tetragonal LiLaTiO₄ (100) (space group P4/nmm), 5.6 Å film by HSE06+D3(BJ)-ATM -> electron affinity 2.1 eV
monoclinic HfZrS₂Se₂ (space group Cm), two-dimensional structure, 1 layer by HSE06@PBE -> electron affinity 4.8 eV
wurtzite CdTe (space group P63mc), (10-10) surface, 4.0 Å film by LDA -> electron affinity 3.8 eV [observed: CdTe (F-43m): electron affinity 4.28 eV (p-type)]
FeAsS (space group P21/c), (010) surface, 11.2 Å film by GGA-PBEsol (remark: doubtful) -> electron affinity 4.8 eV
rhombohedral InGa₂Al₂Sb₅ (11-20) (space group R3m), 8.8 Å film by PBE+D3(BJ) -> electron affinity 4.0 eV
orthorhombic WMoSe₃Te (space group Pmc2₁), two-dimensional structure, 1 layer by optB88-vdW (remark: doubtful) -> electron affinity 4.1 eV
InGaO3 (space group R-3), (10-11) surface, 8.6 Å film by GGA-PBEsol -> electron affinity 5.2 eV
CsNa2BO3 (space group Pmmn), (100) surface, 5.9 Å film by HSE06@PBE -> electron affinity 0.9 eV
hexagonal lead(II) bromide (space group P6₃mc), two-dimensional structure, 2 layers by HSE06@PBE -> electron affinity 4.0 eV
hexagonal-diamond Ge (space group P63/mmc), (0001) surface, 10.1 Å film, hydrogen-capped by GGA-PBE -> electron affinity 4.3 eV
Sn₄PbGe₃Se₈, two-dimensional structure by HSEsol (remark: doubtful) -> electron affinity 3.4 eV
cubic Na₂PtH₆ (110) (space group Fm-3m), 7.7 Å film by LDA -> electron affinity 2.8 eV
rhombohedral antimony(III) telluride (space group R-3m), two-dimensional structure, 2 layers by PBEsol+D3 -> electron affinity 4.1 eV
theta-aluminum oxide (100), 17.4 Å film by RPBE -> electron affinity 2.4 eV [observed: Al2O3 (amorphous): electron affinity 3 eV]
monoclinic HfSnS₄ (space group P2/m), two-dimensional structure, 1 layer by HSE -> electron affinity 6.0 eV
indium(III) nitride (10-10), 12.4 Å film by WC -> electron affinity 5.0 eV [observed: InN (P63mc): electron affinity 5.8 eV (approximate value)]
rhombohedral MoAsF (space group R3m), two-dimensional structure, 2 layers by HSE (remark: doubtful) -> electron affinity 4.8 eV
rhombohedral ordered PbS₀.₅Se₀.₅ (11-20) (space group R-3m), 4.3 Å film by GGA-PBEsol -> electron affinity 3.2 eV
monoclinic SnPb₃Se₂Te₂ (100) (space group C2/m), 21.6 Å film by GGA-PBE -> electron affinity 3.6 eV
GeSi5 (space group Imm2), (010) surface, 5.8 Å film, hydrogen-capped by PBE0@PBE -> electron affinity 2.6 eV
SnGeSb4Se8 (space group C2/m), sheet, 2 layers by HSE -> electron affinity 4.9 eV
A-type lutetia (0001), 11.4 Å film by LDA -> electron affinity 3.2 eV [observed: Lu2O3 (Ia-3): electron affinity 2 eV]
rhombohedral InSbSeTe₂ (space group R3m), two-dimensional structure, 1 layer by rev-vdW-DF2 (remark: doubtful) -> electron affinity 4.5 eV
Mg₂ZnCl₆, substitutional Br impurity at the Cl site (BrCl) (next to 1 Mg and 2 Zn) in a sheet, 1 in 18 by HSE06@PBE -> electron affinity 2.8 eV